{"compound": "Na4Pm3ErS8", "space_group": "R-3m", "method": "r2SCAN meta-GGA", "electron band mass [m0]": 0.65}
{"compound": "Y2MgSe4 spinel", "method": "r2SCAN+rVV10", "electron band mass [m0]": 0.41}
{"compound": "Rb4B9S9", "space_group": "P-1", "method": "r2SCAN meta-GGA", "electron band mass [m0]": 2.20}
{"compound": "Gd5O4(TeO3)2Br3", "space_group": "C2/m", "method": "r2SCAN meta-GGA", "electron band mass [m0]": 1.40}
{"compound": "Ba2BiVO6", "space_group": "Cmc21", "method": "r2SCAN meta-GGA", "electron band mass [m0]": 1.40}
{"compound": "AlW2MoO8", "space_group": "P2/c", "method": "r2SCAN+U", "electron band mass [m0]": 4.50}
{"compound": "K3CeY2S6", "space_group": "C2/m", "method": "r2SCAN+rVV10", "electron band mass [m0]": 0.76}
{"compound": "MnH2Cl2", "space_group": "C2/m", "method": "r2SCAN+U+rVV10", "electron band mass [m0]": 1.80}
{"compound": "Na7BiO6", "space_group": "C2/m", "method": "r2SCAN meta-GGA", "electron band mass [m0]": 0.42}
{"compound": "scheelite-type sodium cerium molybdate", "space_group": "I-4", "method": "r2SCAN+U", "electron band mass [m0]": 4.00}
{"compound": "C16H10CdN4O4S2", "space_group": "P-1", "method": "r2SCAN+rVV10", "electron band mass [m0]": 16.00}
{"compound": "Cs3TeO4F", "space_group": "P-43m", "method": "r2SCAN+rVV10", "electron band mass [m0]": 0.73}